Simulation summary

wurtzite AlN (space group P63mc), B on Al's site next to B on Al's site, charge -1, spin 1/2, about C1 symmetry, nucleus: Al with 4 N at 1.89 to 1.92 Å, 3.1 Å from the atom with the most spin by r2SCAN on HSE06 geometries (remark: this charge is never the stable one; the isotropic part lacks core polarization) -> isotropic ²⁷Al HFCC 26.3 MHz, b(²⁷Al) = (A$_∥$ − A$_{iso}$)/2 1.65 MHz